DFT results

formula, case, theory, remark, transition level above valence band of 4H-SiC (+2/+1) [eV]
Si on C's site near the interface of nitrided SiO2 on 4H-SiC(11-20), "2.1 Å into the 4H-SiC from interface 2, at a site bonded to 4 Si", DFT-r2SCAN, one site in one model; one charge is only metastable; the same calculation in HSE06 missed its lab check, -0.52